Calculations on SrCaNi<sub>2</sub>H<sub>6</sub> (Amm2, No. 38) with r²SCAN yield a volume per atom of 10.9 Å3/atom.
Calculations on BaLaLuTiO<sub>6</sub> (Pc, No. 7) with r²SCAN yield a volume per atom of 13.7 Å3/atom.
With r²SCAN+U, we obtain for Cr(IO3)(SeO3) (P3) a volume per atom of 13.8 Å3/atom.
Calculations on BaLaScTaO<sub>6</sub> (F-43m, No. 216) with r²SCAN yield a volume per atom of 13.6 Å3/atom.
With r²SCAN+rVV10, we obtain for NaCa<sub>2</sub>Y<sub>2</sub>AsS<sub>4</sub> (C2/m, No. 12) a volume per atom of 23.0 Å3/atom.
Calculations on AgNiCoO<sub>4</sub> (P2<sub>1</sub>/m, No. 11) with HSEsol yield a volume per atom of 11.3 Å3/atom.
Calculations on ZnGaSbTe (Pmc21) with r²SCAN yield a volume per atom of 28.9 Å3/atom.
With HSE06, we obtain for Li2CaNb4O8 (P-62m) a volume per atom of 11.0 Å3/atom.
Calculations on Zn<sub>4</sub>BeS<sub>5</sub> (I-4m2, No. 119) with HSE06 yield a volume per atom of 18.8 Å3/atom.
With r²SCAN+rVV10, we obtain for Mg2PbAs2 (P-3m1) a volume per atom of 24.3 Å3/atom.
With r²SCAN, we obtain for Ba<sub>2</sub>Sr<sub>2</sub>Ga<sub>3</sub>Al<sub>3</sub>O<sub>12</sub>Te (P23, No. 195) a volume per atom of 19.4 Å3/atom.
Calculations on V<sub>4</sub>PtB<sub>4</sub> (Immm, No. 71) with r²SCAN yield a volume per atom of 9.7 Å3/atom.